Computed values

formula, space group, case, method, remark, result
EuCd11, I41/amd, "neutral native Cd interstitial (Cd_i), 24-atom cell", GGA-PBEsol, -, mean density of states in a window of roughly ±0.4 eV centred on E_F 0.613 states/eV per atom; DOS spin polarization near E_F 51.41 %; total spin magnetic moment of the cell 14 μ_B; highest spin magnetic moment among all atomic sites 6.861 μ_B
SrMgCu2Ga2, C2/m, "substitutional Ca on the Mg site (CaMg), 1 in 4", GGA-PBEsol, -, mean density of states in a window of roughly ±0.4 eV centred on E_F 0.446 states/eV per atom
Ti2NbC2N, I4mm, "neutral C interstitial, 30-atom cell", r²SCAN, -, mean density of states in a window of roughly ±0.4 eV centred on E_F 0.332 states/eV per atom
rhombohedral Sb, R-3m, -, LDA, doubtful, mean density of states in a window of roughly ±0.4 eV centred on E_F 0.219 states/eV per atom
Fe2NiTe2, -, "substitutional Co on the Fe site (CoFe) in a sheet, 1 in 8", HSE, -, mean density of states in a window of roughly ±0.4 eV centred on E_F 0.252 states/eV per atom; DOS spin polarization near E_F 23.26 %; total spin magnetic moment of the cell 26.99 μ_B; highest spin magnetic moment among all atomic sites 3.249 μ_B
Sc3Co7Ga2, C2/m, "Fe substituting for Co (6-fold site), 1 in 21", r²SCAN, -, mean density of states in a window of roughly ±0.4 eV centred on E_F 0.793 states/eV per atom; DOS spin polarization near E_F -46.04 %; total spin magnetic moment of the cell 27.64 μ_B; highest spin magnetic moment among all atomic sites 2.784 μ_B
ordered Ga0.5Al0.5Bi, R3m, -, LDA, -, mean density of states in a window of roughly ±0.4 eV centred on E_F 0.123 states/eV per atom
Ti2WSi2, P4/mbm, "neutral vacancy on the Ti sublattice (VTi), 30-atom cell", HISS, -, mean density of states in a window of roughly ±0.4 eV centred on E_F 0.327 states/eV per atom
Hf2MoN3, P-6m2, "neutral N vacancy (site 2 of 3), 48-atom cell", HSE, -, mean density of states in a window of roughly ±0.4 eV centred on E_F 0.384 states/eV per atom
TaVSi, Pnma, -, GGA-PBEsol, -, mean density of states in a window of roughly ±0.4 eV centred on E_F 0.442 states/eV per atom
Mg2YCu9, C2/m, "neutral vacancy on the Mg sublattice (VMg), 36-atom cell", GGA-PBEsol, -, mean density of states in a window of roughly ±0.4 eV centred on E_F 0.424 states/eV per atom
WRu4Al3, I4/mmm, "neutral Al-on-W antisite defect (AlW), 32-atom cell", optB86b-vdW, -, mean density of states in a window of roughly ±0.4 eV centred on E_F 0.494 states/eV per atom
Co2ZnSi, Fm-3m, -, TASK, -, mean density of states in a window of roughly ±0.4 eV centred on E_F 0.544 states/eV per atom
SrRh2Ga2, Cmme, "Si substituting for Ga (4-fold site), 1 in 12", GGA-PBEsol, -, mean density of states in a window of roughly ±0.4 eV centred on E_F 0.418 states/eV per atom
TaNbW2S8, P-6m2, "Cl substituting for S (site 2 of 4), 1 in 24", rVV10, -, mean density of states in a window of roughly ±0.4 eV centred on E_F 0.456 states/eV per atom
Au5Sn, R32, -, LDA (VWN), -, mean density of states in a window of roughly ±0.4 eV centred on E_F 0.295 states/eV per atom